First-principles data

Calculations on the reaction [C11H19O2]* + MoCl5 → Cl* + [C11H19O2]MoCl4 at a full inhibitor layer of 2,2,6,6-tetramethyl-3,5-heptanedione (enol) (bound by Hthd + NH2* → C11H19O2* + NH3; 1.7 per nm²), less one molecule per cell, on amorphous Si3N4 with 4.3 NH2 and 4.3 NH per 100 Å² of surface (1.16 nm² cell, gas at 10 Pa) with transition-state theory on r2SCAN+rVV10 (remark: not checked against measurements; a higher saddle may lie on the way; from a constrained structure, not a true saddle; its edge-sharing tetrahedra may be unusually reactive; its electronic state is in doubt; one patch of a glass that a learned potential made; the adsorbed precursor is ionized, so this holds only at about one per cell; the reference layer relaxed to a lower form; the slab has a lower form; with estimated vibrations) yield a log10 of the net rate per site in s⁻¹, ignoring competing reactions (250 °C) of -26.7, a log10 of the net rate per site in s⁻¹, ignoring competing reactions (400 °C) of -21.3 and a log10 of the net rate per site in s⁻¹, ignoring competing reactions (550 °C) of -17.8.
Calculations on wurtzite-type Al0.67Sc0.33N doped with silicon on 2.08% of the cation sites and carbon on 2.08% of the anion sites (stress-free, one quasi-random Al31Sc16SiCN47 cell) with DFT (PBEsol) yield a static permittivity perpendicular to c (at fixed strain) of 10.11 and a static permittivity along c (at fixed strain) of 14.42.
With hybrid DFT (HSE06), we obtain for substitutional CH at the Te site in a freestanding GaTe monolayer (remark: not checked against measurements) a formation energy when neutral (from graphite, H2 gas and solid Te) of 2.76 eV.
Calculations on Ru (P63/mmc) with DFT (r2SCAN) yield a lattice constant a of 2.708 Å and a lattice constant c of 4.268 Å.
With LAK + Boltzmann transport, we obtain for D513 Ni2Al3(11-20) with one adsorbed O atom per cell (135 Å² surface cell) (remark: the same calculation in r2SCAN missed its lab check on pure metals) a diffuseness 1 - p of electron scattering (share of drift momentum lost, 0 if specular) of 0.382, an added resistivity times thickness per surface of a thick film (averaged over current directions) of 12.06 μΩ cm nm, an added resistivity times thickness per surface of a thick film (current along [0001]) of 14.96 μΩ cm nm, an added resistivity times thickness per surface of a thick film (current along [1-100]) of 9.16 μΩ cm nm, a diffuse-scattering cross-section per defect of 42.2 Å² and a rise in resistivity times thickness over the clean surface's, scaled to one defect per nm² of 13.34 μΩ cm nm.
With r2SCAN on r2SCAN+rVV10 geometries, we obtain for one Ar atom in non-crystalline HfO2 (at one cell's lowest site, centred 0.94 Å from the nearest atom of the undisturbed glass, closest contact Ar to O 2.66 Å) (remark: not checked against measurements; a learned potential made the glass; bonds of the glass change) a solution energy (from the free gas, negative if bound) of 2.48 eV.
Calculations on SiF4 adsorbed on α-cristobalite SiO2(101) with 4.9 single silanols per nm² (coverage 0.61 per nm², intact) with ωB97M-V//r2SCAN+rVV10 (remark: the same calculation in r2SCAN+rVV10 missed its lab check) yield an adsorption energy (negative if bound) of -0.34 eV.
With r2SCAN+rVV10, we obtain for HNEt2 adsorbed on bare cubic TaN(100), distorted (coverage 0.65 per nm², intact) (remark: the thin slab distorts; the surface is metastable, as it has a lower form) a shortest bond from adsorbate N to surface Ta of 2.37 Å, a largest change in C-N bond length on adsorption of 0.034 Å and a largest change in C-H bond length on adsorption of -0.015 Å.